DFT results

Cd₃Hg₂Se₆Zn (P1) was studied in r²SCAN+SOC (remark: doubtful: it includes the strain energy of another functional's geometry), where its enthalpy of mixing ΔH_mix from the Cc end members HgZn₂Se₃ and HgCd₂Se₃ equals 4.050 meV atom⁻¹.